Computed values

[harmonic transition-state theory on rev-vdW-DF2] reaction Co(iPr-dad)2* → Co(iPr-dad)* + iPr-dad* on Co/Si-terminated CoSi(100) precovered with 5.1 Cl per nm², 1.56 nm² cell, iPr-dad: 1,4-diisopropyl-1,4-diazabutadiene (remark: this method missed its lab check on clean surfaces' barriers; the barrier may be far too high, as the path may not begin at the reactant's lowest pose; the surface itself rearranges; the layer rearranges into a higher form than its reference, and a lower one may exist; a lower path may have been missed; DFT didn't follow the whole path; may be too fast, as any rise to the separated fragments isn't counted): log₁₀ of the forward rate constant k_f (s⁻¹) at 200 °C = -13.6, log₁₀ of the forward rate constant k_f (s⁻¹) at 300 °C = -9.1, log₁₀ of the forward rate constant k_f (s⁻¹) at 400 °C = -5.9, decadic logarithm of the reactive sticking coefficient at 300 °C in the absence of blocking by the layer = -15.7
[r²SCAN+rVV10] a free-standing (-111) film of 6 cation layers cut from monoclinic (P21/c) ZrO2, with 2 H2O taken up on each face, doped with 2 N for O and 1 O vacancy per 44 Å² cell, dopants in the middle layers (remark: not checked against measurements; sensitive to the arrangement of H): absolute difference in vacuum-level step between the doped and undoped films = 0.23 eV
[r2SCAN meta-GGA] a-Ga-Zn-O (cation ratio Ga:Zn = 1:1), Zn atom (with a share of the trapped electrons; neighbours O at 1.92, 2.22 and 2.30 Å; nearest metal Zn at 2.39 Å; 1.66 Å from the defect) at an O vacancy holding one H (charge -1; as H on metal; the missing O was bonded to 1 Ga and 3 Zn; nearest metals Zn at 1.7 Å, Ga at 1.7 Å, Zn at 1.8 Å, Zn at 2.1 Å and Zn at 3.7 Å) (remark: such values missed their lab check; a learned potential made the glass; it may ionize in a larger cell; metals trap two of the electrons): QCC C_Q for Zn-67 = -33.8 MHz, asymmetry η_Q of the quadrupole coupling tensor = 0.28
[DD-PBE0 on HSE06 geometries] 4H-SiC (P63mc), vanadium (V, which isn't a vacancy) on Si's site next to interstitial H, 4H polytype, charge -1, spin 1/2, on the hexagonal site of Si, about Cs symmetry, nucleus: Si with 4 C at 1.87 to 1.92 Å and 1 H at 1.92 Å, 2.98 Å from the atom with the most spin, mean of 2 alike (remark: a mean over unlike nuclei or directions): spin density integrated over the atom's Voronoi cell = 0.008 electrons